1. amorphous InGaO_x (In/Ga = 1/2), In atom (neighbours O at 2.04, 2.05, 2.05 and 2.15 Å; nearest metal Ga at 3.10 Å; 4.89 Å from the defect) at an O vacancy (charge +1; the missing O was bonded to 1 In and 2 Ga; nearest metals In at 1.9 Å, Ga at 1.9 Å, Ga at 2.3 Å, Ga at 3.1 Å and Ga at 3.7 Å): LAK on r²SCAN geometries (remark: a learned potential made the glass; this form is never the stable one in HSE06) N_s↑ − N_s↓ in the atom's PAW sphere 0.003 electrons, spin-up minus spin-down p occupancy of the atom's PAW sphere 0.001 electrons, l = 2 spin population in the atom's PAW augmentation sphere 0.000 electrons
2. amorphous InGaZnO4 (cooled at 270 K/ps), In atom (neighbours O at 2.04, 2.13 and 2.26 Å; nearest metal Ga at 3.26 Å; 3.55 Å from the defect) with the most spin in its sphere at an O vacancy holding one H (charge 0; as H on metal; the missing O was bonded to 2 In, 1 Ga and 1 Zn; nearest metals Ga at 1.8 Å, Zn at 1.8 Å, In at 2.3 Å, In at 3.5 Å and In at 3.6 Å): r²SCAN (remark: a learned potential made the glass; this form is never the stable one in HSE06) N_s↑ − N_s↓ in the atom's PAW sphere 0.147 electrons, spin-up minus spin-down p occupancy of the atom's PAW sphere 0.089 electrons, l = 2 spin population in the atom's PAW augmentation sphere 0.004 electrons
3. a-InGaZnO (In:Ga:Zn = 1:3:2), Ga atom (neighbours O at 1.78, 1.81 and 1.83 Å; nearest metal In at 2.95 Å; 3.72 Å from the defect) at an O vacancy holding one H (charge 0; as H on metal; the missing O was bonded to 1 In, 1 Ga and 1 Zn; nearest metals Zn at 1.9 Å, In at 2.2 Å, Ga at 2.9 Å, Zn at 3.3 Å and Zn at 3.7 Å): HSE06 on r²SCAN geometries (remark: a learned potential made the glass; this form is never the stable one in HSE06) N_s↑ − N_s↓ in the atom's PAW sphere 0.030 electrons, spin-up minus spin-down p occupancy of the atom's PAW sphere 0.068 electrons, l = 2 spin population in the atom's PAW augmentation sphere 0.018 electrons
4. a-InGaZnO (In:Ga:Zn = 1:3:6), Ga atom (neighbours O at 1.81, 1.81, 1.87 and 1.99 Å; nearest metal Zn at 2.87 Å; 5.68 Å from the defect) at an O vacancy holding one H (charge 0; as H on metal; the missing O was bonded to 1 Ga and 3 Zn; nearest metals Ga at 1.8 Å, Zn at 1.9 Å, Zn at 2.2 Å, Zn at 2.7 Å and Zn at 3.3 Å): HSE06 on r²SCAN geometries (remark: a learned potential made the glass; this form is never the stable one in HSE06) N_s↑ − N_s↓ in the atom's PAW sphere 0.005 electrons, spin-up minus spin-down p occupancy of the atom's PAW sphere 0.021 electrons, l = 2 spin population in the atom's PAW augmentation sphere 0.018 electrons
5. a-InGaZnO (In:Ga:Zn = 1:1:4), Ga atom (neighbours O at 1.84, 1.90 and 1.94 Å; nearest metal Zn at 2.76 Å; 1.66 Å from the defect) with the most spin in its sphere at an O vacancy (charge +1; the missing O was bonded to 1 Ga and 3 Zn; nearest metals Ga at 1.7 Å, Zn at 1.7 Å, Zn at 2.2 Å, Zn at 2.6 Å and Zn at 2.9 Å): HSE06 on r²SCAN geometries (remark: a learned potential made the glass; this form is never the stable one in HSE06) N_s↑ − N_s↓ in the atom's PAW sphere 0.130 electrons, spin-up minus spin-down p occupancy of the atom's PAW sphere 0.132 electrons, l = 2 spin population in the atom's PAW augmentation sphere 0.003 electrons
6. amorphous InGaO_x (In/Ga = 1/1), O atom (neighbours Ga at 1.84 Å (which has 3 O), Ga at 1.88 Å (4 O), In at 2.10 Å (5 O); 3.09 Å from the defect) at an O vacancy (charge +1; the missing O was bonded to 3 Ga; nearest metals Ga at 1.8 Å, Ga at 2.5 Å, Ga at 2.7 Å, In at 3.0 Å and Ga at 3.3 Å): LAK on r²SCAN geometries (remark: a learned potential made the glass; it may ionize in a larger cell; this form is never the stable one in HSE06) N_s↑ − N_s↓ in the atom's PAW sphere 0.009 electrons, spin-up minus spin-down p occupancy of the atom's PAW sphere 0.036 electrons
7. amorphous InGaO_x (In/Ga = 1/5), Ga atom (neighbours O at 1.81, 1.86 and 1.87 Å; nearest metal Ga at 2.69 Å; 1.21 Å from the defect) at an O vacancy (charge +1; the missing O was bonded to 3 Ga; nearest metals Ga at 1.2 Å, Ga at 1.8 Å, Ga at 3.3 Å, Ga at 3.6 Å and Ga at 3.6 Å): LAK on r²SCAN geometries (remark: a learned potential made the glass; this form is never the stable one in HSE06) N_s↑ − N_s↓ in the atom's PAW sphere 0.059 electrons, spin-up minus spin-down p occupancy of the atom's PAW sphere 0.057 electrons, l = 2 spin population in the atom's PAW augmentation sphere 0.016 electrons
8. amorphous In-Ga-Zn oxide (In:Ga:Zn = 1:4:1), Ga atom (neighbours O at 1.82, 1.85, 1.86 and 1.89 Å; nearest metal Ga at 3.14 Å; 4.35 Å from the defect) at an O vacancy (charge +1; the missing O was bonded to 1 In and 2 Ga; nearest metals In at 1.2 Å, Ga at 2.6 Å, Ga at 3.1 Å, Ga at 3.3 Å and Zn at 3.4 Å): r²SCAN (remark: a learned potential made the glass; this form is never the stable one in HSE06) N_s↑ − N_s↓ in the atom's PAW sphere 0.002 electrons, spin-up minus spin-down p occupancy of the atom's PAW sphere 0.003 electrons, l = 2 spin population in the atom's PAW augmentation sphere 0.002 electrons
9. a-InGaZnO (In:Ga:Zn = 10:1:1), O atom (neighbours In at 2.11 Å (which has 3 O), In at 2.19 Å (6 O), In at 2.21 Å (6 O), In at 2.33 Å (6 O); 3.4 Å from the defect) at an O vacancy (charge +1; the missing O was bonded to 3 In and 1 Zn; nearest metals In at 2.2 Å, In at 2.2 Å, Zn at 2.7 Å, In at 2.8 Å and Zn at 3.7 Å): r²SCAN (remark: a learned potential made the glass; this form is never the stable one in HSE06) N_s↑ − N_s↓ in the atom's PAW sphere 0.004 electrons, spin-up minus spin-down p occupancy of the atom's PAW sphere 0.050 electrons
10. a-InGaZnO (In:Ga:Zn = 1:1:2), In atom (neighbours O at 2.04, 2.10, 2.10, 2.25 and 2.37 Å; nearest metal Ga at 2.97 Å; 2.33 Å from the defect) at an O vacancy (charge +1; the missing O was bonded to 1 In and 2 Ga; nearest metals Ga at 1.8 Å, Ga at 1.8 Å, In at 2.3 Å, Zn at 3.1 Å and Ga at 3.4 Å): LAK on r²SCAN geometries (remark: a learned potential made the glass; this form is never the stable one in HSE06) N_s↑ − N_s↓ in the atom's PAW sphere -0.002 electrons, spin-up minus spin-down p occupancy of the atom's PAW sphere 0.001 electrons, l = 2 spin population in the atom's PAW augmentation sphere 0.006 electrons
11. amorphous GaZnO_x (Ga/Zn = 2/1), Zn atom (neighbours O at 1.98, 1.99, 2.12, 2.12 and 2.27 Å; nearest metal Zn at 2.85 Å; 2.8 Å from the defect) at interstitial H (charge 0; as H on metal; nearest metals Zn at 1.7 Å, Ga at 1.9 Å, Ga at 2.6 Å, Zn at 2.8 Å and Ga at 3.4 Å): LAK on r²SCAN geometries (remark: a learned potential made the glass; the structure isn't a minimum in HSE06; this form is never the stable one in HSE06) N_s↑ − N_s↓ in the atom's PAW sphere -0.001 electrons, spin-up minus spin-down p occupancy of the atom's PAW sphere -0.001 electrons, l = 2 spin population in the atom's PAW augmentation sphere 0.000 electrons
12. non-crystalline Ga₂O₃, Ga atom (neighbours O at 1.90, 1.92, 1.95, 1.99 and 2.01 Å; nearest metal Ga at 2.83 Å; 4.2 Å from the defect) at interstitial H (charge 0; as H on metal; nearest metals Ga at 1.8 Å, Ga at 2.2 Å, Ga at 2.6 Å, Ga at 2.8 Å and Ga at 3.4 Å): HSE06 on r²SCAN geometries (remark: a learned potential made the glass; this form is never the stable one in HSE06) N_s↑ − N_s↓ in the atom's PAW sphere 0.000 electrons, spin-up minus spin-down p occupancy of the atom's PAW sphere 0.001 electrons, l = 2 spin population in the atom's PAW augmentation sphere 0.001 electrons
13. a-InGaZnO (In:Ga:Zn = 2:1:3), In atom (neighbours O at 2.11, 2.13, 2.18, 2.22, 2.27 and 2.36 Å; nearest metal In at 3.07 Å; 4.39 Å from the defect) at an O vacancy holding one H (charge 0; as H on metal; the missing O was bonded to 2 In, 1 Ga and 1 Zn; nearest metals In at 1.7 Å, In at 1.8 Å, Ga at 2.5 Å, Zn at 2.6 Å and Zn at 3.2 Å): r²SCAN (remark: a learned potential made the glass; this form is never the stable one in HSE06) N_s↑ − N_s↓ in the atom's PAW sphere -0.001 electrons, spin-up minus spin-down p occupancy of the atom's PAW sphere -0.001 electrons, l = 2 spin population in the atom's PAW augmentation sphere 0.000 electrons
14. amorphous InZnO_x (In/Zn = 1/1), Zn atom (neighbours O at 1.96, 1.98, 1.98 and 2.04 Å; H at 1.71 Å; nearest metal Zn at 2.71 Å; 1.71 Å from the defect) at interstitial H (charge 0; as H on metal; nearest metals Zn at 1.7 Å, In at 2.1 Å, Zn at 2.4 Å, Zn at 2.9 Å and In at 3.0 Å): r²SCAN (remark: a learned potential made the glass; the structure isn't a minimum in HSE06; this form is never the stable one in HSE06) N_s↑ − N_s↓ in the atom's PAW sphere -0.012 electrons, spin-up minus spin-down p occupancy of the atom's PAW sphere -0.005 electrons, l = 2 spin population in the atom's PAW augmentation sphere 0.086 electrons
15. amorphous In-Ga-Zn oxide (In:Ga:Zn = 5:1:6), In atom (neighbours O at 2.09, 2.09, 2.10, 2.14 and 2.34 Å; nearest metal Zn at 2.90 Å; 2.5 Å from the defect) at an O vacancy (charge +1; the missing O was bonded to 2 In and 2 Zn; nearest metals In at 2.0 Å, Zn at 2.0 Å, In at 2.5 Å, Zn at 2.7 Å and Zn at 3.1 Å): r²SCAN (remark: a learned potential made the glass; it may ionize in a larger cell; this form is never the stable one in HSE06) N_s↑ − N_s↓ in the atom's PAW sphere 0.015 electrons, spin-up minus spin-down p occupancy of the atom's PAW sphere 0.006 electrons, l = 2 spin population in the atom's PAW augmentation sphere 0.005 electrons
16. amorphous In-Ga-Zn oxide (In:Ga:Zn = 2:3:1), Zn atom (neighbours O at 2.01, 2.03, 2.06 and 2.07 Å; H at 1.92 Å; nearest metal In at 3.19 Å; 1.92 Å from the defect) at an O vacancy holding one H (charge 0; as H on metal; the missing O was bonded to 1 In, 1 Ga and 1 Zn; nearest metals In at 1.9 Å, Zn at 2.1 Å, Ga at 2.3 Å, In at 3.3 Å and In at 3.4 Å): r²SCAN (remark: a learned potential made the glass; it may ionize in a larger cell; this form is never the stable one in HSE06) N_s↑ − N_s↓ in the atom's PAW sphere 0.005 electrons, spin-up minus spin-down p occupancy of the atom's PAW sphere 0.006 electrons, l = 2 spin population in the atom's PAW augmentation sphere 0.010 electrons
17. amorphous GaZnO_x (Ga/Zn = 1/1), O atom (neighbours Ga at 1.86 Å (which has 5 O), Zn at 1.92 Å (4 O), Zn at 1.95 Å (3 O); 5.43 Å from the defect) at an O vacancy holding one H (charge 0; as H on metal; the missing O was bonded to 2 Ga and 2 Zn; nearest metals Zn at 1.9 Å, Zn at 2.0 Å, Ga at 2.4 Å, Ga at 2.4 Å and Zn at 3.1 Å): LAK on r²SCAN geometries (remark: a learned potential made the glass; this form is never the stable one in HSE06) N_s↑ − N_s↓ in the atom's PAW sphere 0.005 electrons, spin-up minus spin-down p occupancy of the atom's PAW sphere 0.050 electrons
18. amorphous In-Ga-Zn oxide (In:Ga:Zn = 1:2:1), O atom (neighbours Ga at 1.91 Å (which has 3 O), Zn at 1.94 Å (4 O), Zn at 1.99 Å (4 O), In at 2.31 Å (6 O); 2.91 Å from the defect) at an O vacancy (charge +1; the missing O was bonded to 2 In and 1 Ga; nearest metals Ga at 1.9 Å, In at 2.2 Å, In at 2.3 Å, Zn at 2.9 Å and In at 3.7 Å): HSE06 on r²SCAN geometries (remark: a learned potential made the glass; this form is never the stable one in HSE06) N_s↑ − N_s↓ in the atom's PAW sphere 0.006 electrons, spin-up minus spin-down p occupancy of the atom's PAW sphere 0.049 electrons
19. a-InGaZnO (In:Ga:Zn = 4:1:1), O atom (neighbours Ga at 1.84 Å (which has 4 O), Ga at 1.97 Å (4 O), In at 2.15 Å (5 O), Zn at 2.43 Å (4 O); 2.61 Å from the defect) at interstitial H (charge 0; as H on metal; nearest metals Zn at 1.8 Å, Zn at 2.3 Å, Zn at 2.3 Å, Ga at 2.3 Å and Ga at 2.5 Å): HSE06 on r²SCAN geometries (remark: a learned potential made the glass; the structure isn't a minimum in HSE06; this form is never the stable one in HSE06) N_s↑ − N_s↓ in the atom's PAW sphere 0.003 electrons, spin-up minus spin-down p occupancy of the atom's PAW sphere 0.047 electrons
20. a-InGaZnO (In:Ga:Zn = 2:1:1), O atom (neighbours In at 2.11 Å (which has 4 O), In at 2.16 Å (5 O), In at 2.25 Å (6 O), In at 2.33 Å (6 O); 2.88 Å from the defect) at interstitial H (charge 0; as H on metal; nearest metals In at 1.9 Å, Ga at 2.5 Å, In at 3.0 Å, Zn at 3.2 Å and In at 3.3 Å): r²SCAN (remark: a learned potential made the glass; the structure isn't a minimum in HSE06; this form is never the stable one in HSE06) N_s↑ − N_s↓ in the atom's PAW sphere 0.001 electrons, spin-up minus spin-down p occupancy of the atom's PAW sphere 0.078 electrons
21. amorphous InZnO_x (In/Zn = 1/2), In atom (neighbours O at 2.08, 2.08, 2.09, 2.15 and 2.35 Å; nearest metal Zn at 3.10 Å; 4.42 Å from the defect) at an O vacancy (charge +1; the missing O was bonded to 4 In; nearest metals In at 1.9 Å, In at 2.1 Å, In at 2.5 Å, Zn at 2.9 Å and In at 2.9 Å): HSE06 on r²SCAN geometries (remark: a learned potential made the glass; it may ionize in a larger cell; this form is never the stable one in HSE06) N_s↑ − N_s↓ in the atom's PAW sphere 0.002 electrons, spin-up minus spin-down p occupancy of the atom's PAW sphere 0.000 electrons, l = 2 spin population in the atom's PAW augmentation sphere 0.000 electrons
22. amorphous GaZnO_x (Ga/Zn = 1/2), O atom (neighbours Ga at 1.82 Å (which has 3 O), Zn at 1.95 Å (5 O), Zn at 1.96 Å (4 O); 3.78 Å from the defect) at interstitial H (charge 0; as a hydroxyl; nearest metals Ga at 2.4 Å, Zn at 2.5 Å, Ga at 2.6 Å, Zn at 2.7 Å and Zn at 2.8 Å): r²SCAN (remark: a learned potential made the glass; this form is never the stable one in HSE06) N_s↑ − N_s↓ in the atom's PAW sphere 0.008 electrons, spin-up minus spin-down p occupancy of the atom's PAW sphere 0.067 electrons
23. amorphous GaZnO_x (Ga/Zn = 1/5), O atom (neighbours Zn at 1.92 Å (which has 3 O), Zn at 1.94 Å (4 O), Zn at 2.00 Å (4 O), Zn at 2.15 Å (5 O); 3.61 Å from the defect) at an O vacancy (charge +1; the missing O was bonded to 5 Zn; nearest metals Zn at 2.2 Å, Zn at 2.2 Å, Zn at 2.3 Å, Zn at 2.4 Å and Zn at 2.7 Å): HSE06 on r²SCAN geometries (remark: a learned potential made the glass; it may ionize in a larger cell; this form is never the stable one in HSE06) N_s↑ − N_s↓ in the atom's PAW sphere 0.005 electrons, spin-up minus spin-down p occupancy of the atom's PAW sphere 0.046 electrons
24. a-InGaZnO (In:Ga:Zn = 3:1:2), O atom (neighbours Ga at 1.91 Å (which has 4 O), Zn at 2.05 Å (4 O), Zn at 2.09 Å (4 O), In at 2.22 Å (4 O); 3.13 Å from the defect) at an O vacancy (charge +1; the missing O was bonded to 2 In and 1 Ga; nearest metals Ga at 1.7 Å, In at 2.1 Å, In at 2.4 Å, Ga at 3.4 Å and Zn at 3.5 Å): r²SCAN (remark: a learned potential made the glass; this form is never the stable one in HSE06) N_s↑ − N_s↓ in the atom's PAW sphere 0.005 electrons, spin-up minus spin-down p occupancy of the atom's PAW sphere 0.041 electrons